Computed values

[BLYP] Fe2NiPt5 (I4/mmm): density of states within about 0.4 eV of the Fermi level = 1.023 states/eV per atom, spin polarisation near the Fermi level = -50.90 %, largest spin moment on one atom = 3.100 μB
[PBEsol] tetragonal In4N2PAs (I-42m), neutral As on the P site (As_P), 32-atom cell, from the pure elements: formation energy = 0.24 eV